First-principles data

Na2ZnSiSe4 (I-4, no. 82) (at 6 GPa) was studied in MS2, where its direction-averaged hole mass mh (harmonic mean) equals 0.520 m_0.
Within DD-r2SCANH, Cs2KMoF6 (Fm-3m, no. 225) is found to have a magnetization M of 0.3 μB per atom.
Lu2S2Te (Immm) (on the lattice of Y2S2Te) was studied in r2SCAN, where its calculated direct gap Eg,dir equals 2.571 eV.
Within PET-OMAD-S (machine-learned potential), BaLi2Ga (R-3m, no. 166) is found to have a ΔEf of -0.2 eV per atom.